Computed values

[PBEsol] CuGe4 (P3121): computed bandgap energy = 0.00 eV
[r2SCAN-L] Ti3Si5Ge (#5): computed bandgap energy = 0.00 eV
[HSE03] Ti2TaC (#194), at a pressure of 10 GPa: computed bandgap energy = 0.00 eV
[GW (G0W0 from r2SCAN)] Ca5MgTe5S (#8), biaxially strained by -0.75% in the (100) plane: computed bandgap energy = 3.12 eV